Calculated properties

Task: estimate the r²SCAN result for Ti4C3Sb (P6_3/mmc).
Answer: electrons per atom (filled shells, Ti 3d) 2.8, band centre from the Fermi level (filled shells, Ti 3d) -3.16 eV, electrons per atom (filled shells, C 2p) 3.4, band centre from the Fermi level (filled shells, C 2p) -3.57 eV, electrons per atom (filled shells, Sb 5s) 1.6 and band centre from the Fermi level (filled shells, Sb 5s) -10.45 eV